Computed values

crystal & symmetry & case & method & result \\
\hline
MgCoO2 & Pmn2_1, #31 & (010)-plane biaxial strain: +1% & rigid-ion Morse (force field) & volume 12.1 Å³ per atom \\
antimony tritelluride (Sb2Te3) & - & ultrathin sheet & PBE+D3(BJ) & electron affinity 4.14 eV \\